Simulation summary

(CH3)3CNH2 adsorbed on Ru(0001) precovered with 7.9 NH per nm², 1.02 nm² cell
functional: rev-vdW-DF2
remark: the layer rearranges into a higher form than its reference, and a lower one may exist
shortest bond from adsorbate N to surface Ru: 2.26 Å
longest C-C bond length within the adsorbate: 1.54 Å
C-N bond length within the adsorbate: 1.50 Å